At the harmonic transition-state theory on RPBE//rev-vdW-DF2 level, the bond scission of adsorbed BHF2 that gives BF2* and H* on iridium (111) (remark: no saddle was found on the path; a reactant or product has no intact minimum) shows a lg(k_rev/s⁻¹) at 300 °C, site-normalised, unit coverages of 5.6.